{"compound": "polar o-Hf₀.₅Zr₀.₅O₂ with 6.25% of the cations replaced by Ga and 1.56% of the O sites left vacant as compensation", "system": "epitaxially strained to the (111) plane of the polar phase at -1% biaxial strain, in its own lowest-energy orientation, single Hf₁₅Zr₁₅Ga₂O₆₃ SQS", "method": "r2SCAN+rVV10", "effective coordination number of Ga": 4.9, "mean bond length of Ga [Å]": 1.953, "effective coordination number of Hf": 6.7, "mean bond length of Hf [Å]": 2.122, "effective coordination number of Zr": 6.5, "mean bond length of Zr [Å]": 2.130}
{"compound": "cubic (B1) GaN with 2.08% cation-site Be and 2.08% anion-site O substitution", "system": "fully relaxed, single Ga₄₇BeN₄₇O SQS", "method": "r2SCAN+rVV10", "effective coordination number of Ga": 6.0, "mean bond length of Ga [Å]": 2.102, "effective coordination number of Be": 3.0, "mean bond length of Be [Å]": 1.726, "effective coordination number of N": 5.9, "mean bond length of N [Å]": 2.093}
{"compound": "monoclinic (P21/c) ZrO2 with Ga on 6.25% of the cation sites and compensating vacancies on 1.56% of the O sites", "system": "clamped to the polar phase's (111) plane at +2% biaxial strain, in its own lowest orientation, one quasi-random Zr30Ga2O63 cell", "method": "r2SCAN+rVV10", "effective coordination number of Ga": 5.1, "mean bond length of Ga [Å]": 1.991, "effective coordination number of Zr": 6.6, "mean bond length of Zr [Å]": 2.135, "effective coordination number of O": 3.3, "mean bond length of O [Å]": 2.123}
{"compound": "sphalerite-type Ga₀.₇₅Sc₀.₂₅N with B occupying 12.5% of the cation sublattice", "system": "fully relaxed, single Ga₃₀Sc₁₂B₆N₄₈ SQS", "method": "r2SCAN+rVV10", "effective coordination number of Ga": 4.0, "mean bond length of Ga [Å]": 1.953, "effective coordination number of Sc": 3.9, "mean bond length of Sc [Å]": 2.069, "effective coordination number of B": 3.2, "mean bond length of B [Å]": 1.549}
{"compound": "GaN, layered hexagonal, buckling suppressed by constraint, B dopant on 16.7% of cation sites", "system": "wz (0001) in-plane lattice, ε∥ = +2%, 1 SQS, Ga₄₀B₈N₄₈", "method": "r2SCAN+rVV10", "effective coordination number of Ga": 3.4, "mean bond length of Ga [Å]": 1.901, "effective coordination number of B": 2.8, "mean bond length of B [Å]": 1.479, "effective coordination number of N": 2.5, "mean bond length of N [Å]": 1.731}
{"compound": "gadolinium-doped wurtzite GaN (16.7% of cation sites)", "system": "(0001) growth plane, -2% biaxial strain, disorder represented by a single quasi-random Ga₄₀Gd₈N₄₈ supercell", "method": "r2SCAN+rVV10", "effective coordination number of Ga": 4.0, "mean bond length of Ga [Å]": 1.944, "effective coordination number of Gd": 4.0, "mean bond length of Gd [Å]": 2.226, "effective coordination number of N": 3.7, "mean bond length of N [Å]": 1.961}
{"compound": "zinc and molybdenum co-doped zinc blende GaN, 12.5 at.% Zn and 4.17 at.% Mo on the cation sublattice", "system": "fully relaxed, single Ga₄₀Zn₆Mo₂N₄₈ SQS", "method": "r2SCAN+rVV10", "effective coordination number of Ga": 3.9, "mean bond length of Ga [Å]": 1.943, "effective coordination number of Zn": 3.7, "mean bond length of Zn [Å]": 2.002, "effective coordination number of Mo": 3.9, "mean bond length of Mo [Å]": 1.868}
{"compound": "wurtzite GaN with 4.17% Li and 8.33% Zr on the cation sublattice", "system": "fully relaxed, single Ga₄₂Zr₄Li₂N₄₈ SQS", "method": "r2SCAN+rVV10", "effective coordination number of Ga": 4.0, "mean bond length of Ga [Å]": 1.948, "effective coordination number of Zr": 4.0, "mean bond length of Zr [Å]": 2.057, "effective coordination number of Li": 3.9, "mean bond length of Li [Å]": 2.037}
{"compound": "(Ca, Ta) co-doped layered hexagonal GaN with 25% Ca and 12.5% Ta on the cation sites, layers held flat", "system": "fully relaxed, single Ga₃₀Ca₁₂Ta₆N₄₈ SQS", "method": "r2SCAN+rVV10", "effective coordination number of Ga": 3.9, "mean bond length of Ga [Å]": 2.005, "effective coordination number of Ta": 4.2, "mean bond length of Ta [Å]": 2.004, "effective coordination number of Ca": 4.8, "mean bond length of Ca [Å]": 2.291}
{"compound": "zinc and tantalum co-doped zinc blende GaN, 16.7 at.% Zn and 8.33 at.% Ta on the cation sublattice", "system": "fully relaxed, single Ga₃₆Zn₈Ta₄N₄₈ SQS", "method": "r2SCAN+rVV10", "effective coordination number of Ga": 3.9, "mean bond length of Ga [Å]": 1.944, "effective coordination number of Ta": 4.0, "mean bond length of Ta [Å]": 1.943, "effective coordination number of Zn": 3.8, "mean bond length of Zn [Å]": 2.013}
{"compound": "Sc-substituted GaN in the rocksalt structure (Sc cation-site fraction 16.7%)", "system": "fully relaxed, single Ga₄₀Sc₈N₄₈ SQS", "method": "r2SCAN+rVV10", "effective coordination number of Ga": 5.9, "mean bond length of Ga [Å]": 2.117, "effective coordination number of Sc": 6.0, "mean bond length of Sc [Å]": 2.187, "effective coordination number of N": 5.9, "mean bond length of N [Å]": 2.127}
{"compound": "tetragonal (P42/nmc) phase of ZrO₂ with cation-site Ga on 12.5% of cation sites and anion-site F on 6.25% of anion sites", "system": "fully relaxed, single Zr₂₈Ga₄O₆₀F₄ SQS", "method": "r2SCAN+rVV10", "remark": "the tetragonal cell is distorted, and is tetragonal only on average", "effective coordination number of Ga": 4.3, "mean bond length of Ga [Å]": 1.904, "effective coordination number of Zr": 6.4, "mean bond length of Zr [Å]": 2.136, "effective coordination number of O": 3.1, "mean bond length of O [Å]": 2.101}
{"compound": "sphalerite-type GaN with Sc occupying 29.2% of the cation sublattice", "system": "fully relaxed, single Ga₃₄Sc₁₄N₄₈ SQS", "method": "r2SCAN+rVV10", "effective coordination number of Ga": 4.0, "mean bond length of Ga [Å]": 1.960, "effective coordination number of Sc": 4.0, "mean bond length of Sc [Å]": 2.070, "effective coordination number of N": 3.9, "mean bond length of N [Å]": 1.986}
{"compound": "rock salt GaN with Ca on 25% of the cation sites and Zr on 25% of the cation sites", "system": "stress-free, one quasi-random Ga24Ca12Zr12N48 cell", "method": "r2SCAN+rVV10", "effective coordination number of Ga": 4.2, "mean bond length of Ga [Å]": 2.040, "effective coordination number of Zr": 5.6, "mean bond length of Zr [Å]": 2.212, "effective coordination number of Ca": 5.7, "mean bond length of Ca [Å]": 2.429}
{"compound": "wurtzite GaN with Zn on 25% of the cation sites and Zr on 25% of the cation sites", "system": "stress-free, one quasi-random Ga24Zn12Zr12N48 cell", "method": "r2SCAN+rVV10", "effective coordination number of Ga": 3.9, "mean bond length of Ga [Å]": 1.954, "effective coordination number of Zn": 3.9, "mean bond length of Zn [Å]": 2.036, "effective coordination number of Zr": 3.9, "mean bond length of Zr [Å]": 2.072}
{"compound": "Hf₀.₅Zr₀.₅O₂ + 6.25 at.% Ga + 6.25 at.% Ta (cation basis), orthorhombic Pbca, antipolar", "system": "fully relaxed, single Hf₁₄Zr₁₄Ga₂Ta₂O₆₄ SQS", "method": "r2SCAN+rVV10", "effective coordination number of Ga": 5.9, "mean bond length of Ga [Å]": 2.054, "effective coordination number of Hf": 6.8, "mean bond length of Hf [Å]": 2.132, "effective coordination number of Zr": 6.8, "mean bond length of Zr [Å]": 2.144}
{"compound": "rock salt GaN with Dy on 25% of the cation sites", "system": "stress-free, one quasi-random Ga36Dy12N48 cell", "method": "r2SCAN+rVV10", "effective coordination number of Ga": 4.5, "mean bond length of Ga [Å]": 2.054, "effective coordination number of Dy": 5.6, "mean bond length of Dy [Å]": 2.356, "effective coordination number of N": 4.3, "mean bond length of N [Å]": 2.097}
{"compound": "wurtzite GaN with Si on 6.25% of the cation sites and compensating vacancies on 2.08% of the cation sites", "system": "stress-free, one quasi-random Ga44Si3N48 cell", "method": "r2SCAN+rVV10", "effective coordination number of Ga": 4.0, "mean bond length of Ga [Å]": 1.940, "effective coordination number of Si": 3.9, "mean bond length of Si [Å]": 1.766, "effective coordination number of N": 3.8, "mean bond length of N [Å]": 1.923}